DFT results

| Compound | Space group | Case | Functional | Result | lab value |
|---|---|---|---|---|---|
| BaMgS2 | #166 | - | DFT (PBEsol) | density 3.888 g/cm³; mean nearest-neighbor separation 2.808 Å; lattice constant a 4.079 Å; unit cell dimension c 20.07 Å; mean distance between the barium site and the 6 closest atoms 3.086 Å | - |
| BiSb | #186 | - | DFT (PBEsol) | density 6.857 g/cm³; mean nearest-neighbor separation 2.955 Å; lattice constant a 5.286 Å; unit cell dimension c 6.620 Å; d_min(Bi–any atom) 2.955 Å | BiSb (R-3m): density = 8.392 g/cm³ (284.15 K, specific gravity of Bi-Sb alloy) |
| Sc4YB2N7 | #8 | - | DFT (PBE) | density 3.814 g/cm³; mean nearest-neighbor separation 1.873 Å; lattice constant a 14.34 Å; lattice constant b 3.015 Å; unit cell dimension c 8.321 Å; β (conventional cell) 109.9 deg | - |
| CoSe | #194 | - | DFT (PBEsol) | density 8.212 g/cm³; mean nearest-neighbor separation 2.415 Å; lattice constant a 3.554 Å; unit cell dimension c 5.098 Å; mean distance between the cobalt site and the 6 closest atoms 2.416 Å | density = 7.65 g/cm³ (NiAs type), a = 3.61, c = 5.28 Å (freboldite) |
| Al3GaN4 | #186 | - | DFT (PBE) | density 3.932 g/cm³; mean nearest-neighbor separation 1.910 Å; lattice constant a 6.297 Å; unit cell dimension c 5.084 Å; mean distance between the aluminum site and the 4 closest atoms 1.905 Å | - |
| LiAgCO3 | #1 | P1 configuration, 50% heteroatomic pairs | DFT (PBEsol) | density 4.152 g/cm³; mean nearest-neighbor separation 1.541 Å; lattice constant a 5.258 Å; lattice constant b 6.159 Å; unit cell dimension c 9.264 Å | - |
| CsCl-type CdLa | Pm-3m | - | r2SCAN meta-GGA | density 6.862 g/cm³; mean nearest-neighbor separation 3.406 Å; lattice constant a 3.933 Å; mean distance between the cadmium site and the 8 closest atoms 3.406 Å | a = 3.91 Å (CsCl type (B2)) |
| K3BiNb2O9 | P4mm | - | DFT (PBE) | density 5.250 g/cm³; mean nearest-neighbor separation 2.186 Å; lattice constant a 4.101 Å; unit cell dimension c 12.34 Å; mean distance between the bismuth site and the 6 closest atoms 2.103 Å | - |
| CSi3 | #5 | - | r2SCAN meta-GGA | density 2.685 g/cm³; mean nearest-neighbor separation 1.927 Å; lattice constant a 6.738 Å; lattice constant b 5.658 Å; unit cell dimension c 6.838 Å; β (conventional cell) 114.0 deg | - |
| Li2TaSbO6 | R-3 | - | DFT (PBE) | density 6.344 g/cm³; mean nearest-neighbor separation 1.980 Å; lattice constant a 5.213 Å; unit cell dimension c 13.76 Å; mean distance between the antimony site and the 6 closest atoms 2.004 Å | - |
| In4Ga3As7 | #160 | R3m configuration, 14% heteroatomic pairs | DFT (PBE) | density 5.216 g/cm³; mean nearest-neighbor separation 2.570 Å; lattice constant a 4.246 Å; unit cell dimension c 72.97 Å | - |
| WSiC2 | #156 | - | DFT (PBEsol) | density 8.597 g/cm³; mean nearest-neighbor separation 1.921 Å; lattice constant a 3.080 Å; unit cell dimension c 11.09 Å; mean distance between the tungsten site and the 4 closest atoms 2.041 Å | - |